[TASK] FeSeS (P2_13), (001) surface, film thickness 11.0 Å: VBM depth below vacuum = 4.86 eV